Calculated properties

## ordered Ge0.5Si0.5O2(001) surface [P21/c, No. 14], slab thickness = 9.4 Å
DFT-PBEsol results
surface energy: 1.84 J/m2

## GaAlP2 [R3m], (11-20) surface, 5.8 Å film
RPBE results
remark: doubtful: it includes the strain energy of another functional's geometry
surface energy: 0.75 J/m2

## lead telluride PbTe [Fm-3m, No. 225], (110) face, slab thickness = 13.5 Å
PET-OMat-S (machine-learned potential) results
surface energy: 0.21 J/m2

## zinc tin oxide ZnSnO3 [C2/m, No. 12], (100) face, slab thickness = 19.0 Å
PBE+D3(BJ) results
remark: doubtful: it includes the strain energy of another functional's geometry
surface energy: 0.89 J/m2

## Al6As5P(10-10) surface [P31m, No. 157], slab thickness = 12.1 Å
r2SCAN+D3(BJ)-ATM results
surface energy: 0.91 J/m2

## hafnium molybdenum arsenide HfMoAs4 [Cm, No. 8], (010) face, slab thickness = 8.4 Å
optB88-vdW results
remark: doubtful: it includes the strain energy of another functional's geometry
surface energy: 1.56 J/m2

## HfNiSi4 [R-3m], (11-20) surface, 5.5 Å film
optB88-vdW results
remark: doubtful: it includes the strain energy of another functional's geometry
surface energy: 1.60 J/m2

## aluminum gallium oxide AlGaO3 [R3c, No. 161], (11-20) face, slab thickness = 7.3 Å
DFT-PBEsol results
surface energy: 1.78 J/m2

## silver selenide AgSe [F-43m, No. 216], (110) face, slab thickness = 6.3 Å
DFT-PBE results
surface energy: 0.30 J/m2

## Ga2NP(100) surface [Pmn21, No. 31], slab thickness = 7.0 Å
DFT-PBE results
remark: doubtful: it includes the strain energy of another functional's geometry
surface energy: 0.49 J/m2

## CoNi2Si6 [I4/mmm], (100) surface, 3.8 Å film
DFT-PBEsol results
surface energy: 1.66 J/m2

## indium gallium sulfide InGaS3 [R32, No. 155], (10-10) face, slab thickness = 3.7 Å
SevenNet-l3i5+D3(BJ) (machine-learned potential) results
surface energy: 0.23 J/m2

## ordered Hf0.5Zr0.5O2(010) surface [Cmmm, No. 65], slab thickness = 6.9 Å
DFT-PBE results
surface energy: 0.70 J/m2

## barium lanthanum zirconium oxide BaLa2ZrO6 [P21/c, No. 14], (001) face, slab thickness = 6.0 Å
DFT-PBE results
remark: doubtful: it includes the strain energy of another functional's geometry
surface energy: 0.81 J/m2

## CFO3RbSr(11-20) surface [P-6m2, No. 187], slab thickness = 5.3 Å
DFT-PBEsol results
surface energy: 0.44 J/m2

## Pt2NiCd [C2/m], (010) surface, 6.9 Å film
DFT (r2SCAN) results
remark: doubtful: it includes the strain energy of another functional's geometry
surface energy: 1.70 J/m2

## indium aluminum oxide InAlO3 [P63/mmc, No. 194], (10-10) face, slab thickness = 11.3 Å
PET-MAD-S 1.6+D3(BJ) (machine-learned potential) results
surface energy: 1.39 J/m2

## titanium oxide TiO2 [Pnma, No. 62], (001) face, slab thickness = 4.5 Å
Buckingham (force field) results
surface energy: 0.74 J/m2
lab value: TiO2 (rutile, P42/mnm): mean surface energy = 2.2 J/m² (calorimetry)

## B3 MgO(110) surface, slab thickness = 6.5 Å
rigid-ion Morse (force field) results
surface energy: 1.28 J/m2
lab value: MgO (Fm-3m): mean surface energy = 1.2 J/m² (approximate experimental value)

## c-BN(110) surface, slab thickness = 9.0 Å
RPBE results
remark: doubtful: it includes the strain energy of another functional's geometry
surface energy: 2.49 J/m2

## ordered Ga0.2Al0.8As(010) surface [Cm, No. 8], slab thickness = 4.0 Å
DFT-PBEsol results
surface energy: 0.65 J/m2

## cobalt niobium oxide CoNbO4 [C2/m, No. 12], (110) face, slab thickness = 3.6 Å
DFT-PBEsol results
surface energy: 0.77 J/m2

## Zr-Ga compound ZrGa2 [Cmmm, No. 65], (010) face, slab thickness = 6.5 Å
DFT (LDA) results
remark: doubtful: it includes the strain energy of another functional's geometry
surface energy: 1.46 J/m2

## tungsten chromium silicide WCrSi4 [C2/m, No. 12], (100) face, slab thickness = 3.8 Å
SevenNet-l3i5 (machine-learned potential) results
surface energy: 1.20 J/m2